{"formula": "(0001)-oriented Al₂O₃ surface", "sg": "No. 152", "case": "slab thickness = 5.5 Å", "xc": "DFT (r2SCAN)", "remark": "doubtful: it includes the strain energy of another functional's geometry", "surface formation energy [J m-2]": 1.60, "measured": "Al2O3 (phase not stated): mean surface energy = 0.905 J/m² (face)"}
{"formula": "Mg2Si", "sg": "Fm-3m", "case": "(110) surface, 8.9 Å film", "xc": "RPBE", "remark": "doubtful: it includes the strain energy of another functional's geometry", "surface formation energy [J m-2]": 0.72}
{"formula": "(010)-oriented ordered NbAs₀.₅P₀.₅ surface", "sg": "No. 44", "case": "slab thickness = 5.1 Å", "xc": "DFT (PBEsol)", "surface formation energy [J m-2]": 2.79}
{"formula": "(100)-oriented In₂Al₅ surface", "sg": "No. 12", "case": "slab thickness = 13.4 Å", "xc": "DFT (PBEsol)", "remark": "doubtful: it includes the strain energy of another functional's geometry", "surface formation energy [J m-2]": 0.89}
{"formula": "GeTiO4", "sg": "P-421m", "case": "(100) surface, 4.6 Å film", "xc": "DFT (LDA)", "remark": "doubtful: it includes the strain energy of another functional's geometry", "surface formation energy [J m-2]": 1.13}
{"formula": "awaruite (FeNi₃)", "case": "(111) facet, slab thickness = 4.0 Å", "xc": "MEAM (force field)", "surface formation energy [J m-2]": 1.92}
{"formula": "(100)-oriented orthorhombic perovskite LaInO₃ surface", "case": "slab thickness = 8.9 Å", "xc": "DFT (PBEsol)", "surface formation energy [J m-2]": 1.08}
{"formula": "(100)-oriented SiC surface", "sg": "No. 40", "case": "slab thickness = 7.2 Å", "xc": "optB86b-vdW", "remark": "doubtful: it includes the strain energy of another functional's geometry", "surface formation energy [J m-2]": 0.75, "measured": "SiC (phase not stated): mean surface energy = 2.8 J/m² (ceramic)"}
{"formula": "(001)-oriented orthorhombic BaGeO₃ surface", "case": "slab thickness = 19.3 Å", "xc": "DFT (PBEsol)", "surface formation energy [J m-2]": 0.38}
{"formula": "(11-20)-oriented ordered Sc₀.₅In₀.₅N surface", "sg": "No. 166", "case": "slab thickness = 4.9 Å", "xc": "DFT (PBE)", "remark": "doubtful: it includes the strain energy of another functional's geometry", "surface formation energy [J m-2]": 2.17}
{"formula": "GaAl4P5", "sg": "Imm2", "case": "(100) surface, 7.8 Å film", "xc": "DFT (r2SCAN)", "surface formation energy [J m-2]": 1.01}
{"formula": "(11-20)-oriented Ti₄InC₂Sb surface", "sg": "No. 187", "case": "slab thickness = 8.0 Å", "xc": "DFT (LDA)", "remark": "doubtful: it includes the strain energy of another functional's geometry", "surface formation energy [J m-2]": 2.21}
{"formula": "PdNiSi2", "sg": "P21/m", "case": "(010) surface, 3.4 Å film", "xc": "PET-OMat-S (machine-learned potential)", "surface formation energy [J m-2]": 1.34}
{"formula": "(001)-oriented BaLa₂HfO₆ surface", "sg": "No. 14", "case": "slab thickness = 8.7 Å", "xc": "SevenNet-l3i5+D3(BJ) (machine-learned potential)", "surface formation energy [J m-2]": 1.14}
{"formula": "(010)-oriented CoNiGe₂ surface", "sg": "No. 26", "case": "slab thickness = 17.9 Å", "xc": "rev-vdW-DF2", "remark": "doubtful: it includes the strain energy of another functional's geometry", "surface formation energy [J m-2]": 2.02}
{"formula": "(110)-oriented γ-TiAl surface", "case": "slab thickness = 12.0 Å", "xc": "PET-MAD-S 1.6 (machine-learned potential)", "surface formation energy [J m-2]": 1.90}
{"formula": "(100)-oriented TaNiAl₂ surface", "sg": "No. 119", "case": "slab thickness = 5.6 Å", "xc": "SevenNet-l3i5 (machine-learned potential)", "surface formation energy [J m-2]": 1.89}
{"formula": "(001)-oriented NaMgF₃ surface", "sg": "No. 62", "case": "slab thickness = 10.7 Å", "xc": "DFT (PBEsol)", "surface formation energy [J m-2]": 0.67}
{"formula": "(100)-oriented ordered PtGe₀.₅Si₀.₅ surface", "sg": "No. 31", "case": "slab thickness = 7.2 Å", "xc": "PET-OMat-S (machine-learned potential)", "surface formation energy [J m-2]": 1.18}
{"formula": "zinc-blende FeN", "sg": "F-43m", "case": "(110) surface, 6.0 Å film", "xc": "revPBE", "remark": "doubtful", "surface formation energy [J m-2]": 1.29}
{"formula": "SnGe2SeTe2", "sg": "P3m1", "case": "(11-20) surface, 8.4 Å film", "xc": "DFT (LDA)", "surface formation energy [J m-2]": 0.36}
{"formula": "(11-20)-oriented InAlBAs₃ surface", "sg": "No. 156", "case": "slab thickness = 3.9 Å", "xc": "DFT (PBE)", "surface formation energy [J m-2]": 0.26}
{"formula": "(110)-oriented Cs₂PtH₆ surface", "sg": "No. 225", "case": "slab thickness = 6.3 Å", "xc": "DFT (PBEsol)", "surface formation energy [J m-2]": 0.16}
{"formula": "(001)-oriented lacunar spinel V₄GaS₈ surface", "sg": "No. 216", "case": "slab thickness = 9.6 Å", "xc": "DFT (r2SCAN)", "remark": "doubtful: it includes the strain energy of another functional's geometry", "surface formation energy [J m-2]": 0.36}
{"formula": "TlSbSn2O6", "sg": "Amm2", "case": "(010) surface, 8.6 Å film", "xc": "optB88-vdW", "remark": "doubtful: it includes the strain energy of another functional's geometry", "surface formation energy [J m-2]": 0.91}
{"formula": "W4Mo", "sg": "Fmmm", "case": "(010) surface, 8.9 Å film", "xc": "DFT (r2SCAN)", "remark": "doubtful: it includes the strain energy of another functional's geometry", "surface formation energy [J m-2]": 3.48}
{"formula": "(010)-oriented GdScSi₂ surface", "sg": "No. 38", "case": "slab thickness = 12.5 Å", "xc": "DFT (PBE)", "surface formation energy [J m-2]": 1.58}
{"formula": "(10-10)-oriented HfSi surface", "sg": "No. 194", "case": "slab thickness = 6.4 Å", "xc": "PW91", "surface formation energy [J m-2]": 1.40}
{"formula": "(010)-oriented C54 TiSi₂ surface", "sg": "No. 70", "case": "slab thickness = 6.2 Å", "xc": "DFT (PBE)", "surface formation energy [J m-2]": 1.84}
{"formula": "(010)-oriented PtNiGe₂ surface", "sg": "No. 26", "case": "slab thickness = 6.0 Å", "xc": "DFT (PBE)", "remark": "doubtful: it includes the strain energy of another functional's geometry", "surface formation energy [J m-2]": 1.64}
{"formula": "(001)-oriented HfTa₂Si₆ surface", "sg": "No. 21", "case": "slab thickness = 6.6 Å", "xc": "PET-OMAD-S (machine-learned potential)", "surface formation energy [J m-2]": 2.31}
{"formula": "(100)-oriented Co₂ZrSi₂ surface", "sg": "No. 139", "case": "slab thickness = 5.6 Å", "xc": "DFT (r2SCAN)", "remark": "doubtful: it includes the strain energy of another functional's geometry", "surface formation energy [J m-2]": 2.80}